Calculated properties

Within r2SCAN+rVV10, the band of the Si-O stretch of OH bonded to Si (mixed with the motion of the slab's own bonds; 3 modes per cell) at the reacting site before the step O-H* + SiH3(NiPr2) → O-SiH3* + HNiPr2 on amorphous SiO2 with a surface OH density of 4.1 nm⁻² (simulation cell of 1.5 nm²) (remark: such values missed their lab check in r2SCAN+rVV10; one small patch, and a learned potential made the glass) is found to have a harmonic vibrational frequency of the band's lowest mode of 950 cm⁻¹, an upper end of the band's harmonic frequency range of 979 cm⁻¹, a vibrational wavenumber (harmonic, probing field normal to the surface) of 973 cm⁻¹ and a harmonic IR band position for light polarized parallel to the surface of 957 cm⁻¹.

The band of the umbrella of CH3 bonded to N (3 modes per cell) at the reacting site after the step Si-H* + Hf(NEtMe)4 → Si-Hf(NEtMe)3* + HNEtMe on dimerized Si(100) slab (2×1 reconstruction, one terminal H per dimer atom) (simulation cell of 1.2 nm²) was studied in r2SCAN+rVV10 (remark: the product may have lower forms), where its harmonic vibrational frequency of the band's lowest mode equals 1433 cm⁻¹ and its upper end of the band's harmonic frequency range equals 1444 cm⁻¹.

Within r2SCAN+rVV10, the band of the bend of GeH bonded to three Ge (8 modes per cell) on Ge(100)-(2×1) with 0.5 ML OH and 0.5 ML H (one of each on every dimer, OH all on one side of the row) (simulation cell of 1.3 nm²) is found to have a harmonic vibrational frequency of the band's lowest mode of 528 cm⁻¹ and an upper end of the band's harmonic frequency range of 561 cm⁻¹.

The band of the Si-N stretch of NH2 bonded to Si (mixed with the motion of the slab's own bonds; 4 modes per cell) at the reacting site before the step N-H* + MoF6 → N-MoF5* + HF on (0001) surface of β-Si3N4 bearing 6.0 NH2 and 6.0 NH per square nanometer (simulation cell of 1.5 nm²) was studied in r2SCAN+rVV10 (remark: such values missed their lab check in r2SCAN+rVV10), where its harmonic vibrational frequency of the band's lowest mode equals 825 cm⁻¹, its upper end of the band's harmonic frequency range equals 847 cm⁻¹, its vibrational wavenumber (harmonic, probing field normal to the surface) equals 846 cm⁻¹ and its harmonic IR band position for light polarized parallel to the surface equals 832 cm⁻¹.